Computed values

At the HSE06 hybrid DFT level, ordered Ba$_{0.75}$Sr$_{0.25}$O (#139) shows a formation energy per atom of -2.58 eV per atom. According to Meep, on r2SCAN, NiIr$_2$S$_4$ (#227) has a 193 nm extinction ratio as a wire-grid polarizer of 31.9 dB and a WGP transmission T (λ = 193 nm) of 26 %. At the r2SCAN meta-GGA level, YNiBi (#186) shows a B$_0$ of 86 GPa. At the r2SCAN+rVV10 level, ZnBe$_2$Te$_3$ (#36) shows a shear modulus of elasticity of 36 GPa and an elastic modulus (E) of 88 GPa. According to r2SCAN meta-GGA, La$_3$Rh$_6$Sb$_5$ (#59) has a formation energy per atom of -0.92 eV per atom. According to r2SCAN+rVV10, thallium bismuth diselenide (TlBiSe$_2$) (#166) has a volume of 29.5 Å^3/atom. At the HSE06 hybrid DFT level, wurtzite Ge$_{0.5}$Si$_{0.5}$ shows a formation energy per atom of 0.03 eV per atom. According to DD-RSH-CAM with spin-orbit coupling, ordered Ga$_{0.5}$Al$_{0.5}$S (#160) has a calculated DD-RSH-CAM direct–fundamental gap difference E$_g$,dir − E$_g$ of 1.26 eV. According to r2SCAN meta-GGA, gadolinium sesquioxide (Gd$_2$O$_3$) (#2) (remark: the magnetic order is undecided) has a maximum magnetic moment on an individual atom of 6.86 Bohr magnetons, a saturation magnetic polarisation J$_s$ of 0.19 T and a magnetic energy difference ΔE = E$_{other}$ − E$_{FM}$ (lowest-energy other order) of -4 meV per magnetic atom. At the r2SCAN meta-GGA level, Ti5VC4 (C2/m) shows a volume of 11.7 Å^3/atom. According to TASK, LaYZnGaGeAsO2 (R3m) has a calculated offset of the lowest direct gap above the band gap from the TASK meta-GGA of 0.02 eV. According to phonons alone in r2SCAN, at 300 K, rhombohedral Ga₄NiKAs₂ (No. 166) (spin-orbit: if heavy) has a resistivity due to phonon scattering at 300 K, calculated with the r2SCAN functional and any correction for spin-orbit interaction of 23.68 uOhm cm and an electron mean free path λ at 300 K (r2SCAN, with any SOC correction) of 18.5 nm. According to r2SCAN+U, CsCuO (Cmce) has a formation energy per atom of -1.10 eV per atom. At the r2SCAN meta-GGA level, SrLu$_2$H$_4$O$_2$ (#139) shows a ρ of 6.58 g/cm^3, a decomposition energy (negative if stable) of 78 meV atom⁻¹ and an atomization energy per atom of 4.62 eV per atom. According to r2SCAN meta-GGA, the Fe$_3$Co$_4$Ni$_8$Ga (111) surface (#139) has a γ$_{surf}$ of 2.18 J/m². According to a fit to the RPA's screening (on r2SCAN's bands), indium(II) sulfide (InS) (#61) has a range-separation parameter of the model dielectric function of 1.23 Å⁻¹. At the r2SCAN+rVV10 level, Cd$_3$PI$_2$ (#164) shows a B$_0$ of 25 GPa. At the r2SCAN meta-GGA level, Ba$_3$Bi$_2$O$_6$ (#139) shows a volume of 19.3 Å^3/atom. According to PBEsol, with independent particles, Ta3CN (R3m) (gap: HSE06, wavelength: 193, period: 100, width: 30, height: 150) has a refractive index n of the film at 193 nm of 2.15 and an extinction coefficient k of the film at 193 nm of 2.04. At the r2SCAN meta-GGA level, the (320) surface of Mg2SeS (Pna21) shows a γ$_{surf}$ of 0.57 J/m². At the DFT (PBEsol) level, niobium gallium carbide MAX phase shows a B$_0$ of 192 GPa. At the r2SCAN meta-GGA level, NaIr$_2$B$_2$ (#139) shows a ρ of 9.12 g/cm^3, an atomization energy per atom of 5.85 eV per atom and a Fermi-level density of states of 0.254 per eV per atom. At the r2SCAN meta-GGA level, MgCdB$_{24}$C$_4$ (#44) shows a ρ of 3.34 g/cm^3 and an atomization energy per atom of 6.16 eV per atom. At the Boltzmann transport at a constant relaxation time (r2SCAN's bands fitted to HSE06's, with spin-orbit coupling) level, ZrTeS (C2/m) (temperature: 600, bands: hse06, doping: 20) shows a thermopower at 600 K for electron doping of 10²⁰ cm⁻³ within the constant scattering time approximation of -213 μV K⁻¹, a conductivity effective mass at an electron concentration of 10²⁰ cm⁻³ and 600 K of 0.76 mₑ, a Fermi surface complexity factor at 600 K for an electron concentration of 10²⁰ cm⁻³ of 2.9, a maximum n-type power factor at 600 K (τ = 10 fs) of 26.3 μW/(cm K²), a doping-optimised n-type power factor along the most favourable axis at 600 K for a 10 fs scattering time of 47.9 μW/(cm K²) and a thermoelectric power factor (PF) anisotropy ratio, best/worst axis, with electron doping optimized for the best axis (T = 600 K) of 6.7. At the r2SCAN meta-GGA level, RhBO3 (R-3c) shows an α$_V$/3 at 300 K (r2SCAN, full QHA) of 4.3 10⁻⁶/K, a r²SCAN fraction of the positive part of CTE(300 K) compensated by modes with γ$_i$ < 0 of 4 % and a lattice heat conductivity over linear thermal expansivity (λ$_{lat}$/α) at 300 K with the r2SCAN functional of 14.93 MW/m. At the r2SCAN+rVV10 level, tellurium disulfide (TeS$_2$) (#166) shows a net spin moment of 0.00 μ_B/atom. According to r2SCAN+rVV10, Na4SnGeBr2Cl6 (P1) has a shear modulus of elasticity of 7 GPa and an elastic modulus (E) of 19 GPa. According to r2SCAN meta-GGA, SrAg$_4$Au (#187) has a B$_0$ of 77 GPa. At the r2SCAN meta-GGA level, IrV$_2$O$_6$ (#136) shows a shear modulus of elasticity of 99 GPa and an elastic modulus (E) of 264 GPa. According to r2SCAN meta-GGA, Ge$_4$Te$_5$ (#164) has a net spin moment of 0.00 μ_B/atom. According to r2SCAN+rVV10, from the Fermi surface, GeBrCl2 (P4/mmm) has an average unscreened plasma frequency of 3.57 eV. At the r2SCAN meta-GGA level, ZnTeSe$_2$ (#217) shows a B$_0$ of 15 GPa.